Calculated properties

Within transition-state theory on optB88-vdW//r2SCAN+rVV10 (no better than guessing on published processes), the initial uptake of MoO2Cl2 after the inhibitor (dimethylamino)trimethylsilane (100 Pa; a layer with a one-molecule gap in each cell wherever it stays) on Si(100)-(2×1) with Cl-Si-Si-Cl dimers versus OH-terminated amorphous HfO2 (6.7 groups/nm²) (precursor pressure of 10 Pa) (remark: r2SCAN+rVV10 missed its lab check on sticking probabilities; first steps on ideal surfaces, not a film's selectivity; one patch of a glass that a learned potential made; the limits are for a further step that takes 1 s or no time; this approach missed its lab check on selectivity) is found to have a log10(uptake rate on Cl-terminated Si / uptake rate on HfO2) at 250 °C (lower bound) of -13.8 and an upper limit on the base-10 logarithm of the ratio of precursor uptake rates on chlorine-passivated silicon versus HfO2 at 250 °C of -7.0.